Simulation summary

- V₂NbTaSe₁₀ (space group Cm, monoclinic): PBE+D3(BJ) (remark: doubtful: the gap is so narrow that the bands may be inverted) reciprocal of the direction-averaged inverse hole effective mass 1.553 m0